Task: estimate the RPBE result for CaMg2Al20 (P4/nmm) (compare: mixture).
Answer: volume in RPBE 18.18 Å³ per atom and formation energy in RPBE -0.021 eV per atom

Task: estimate the RPBE result for BaAl3 (Cmcm) (compare: mixture).
Answer: volume in RPBE 26.93 Å³ per atom and formation energy in RPBE -0.212 eV per atom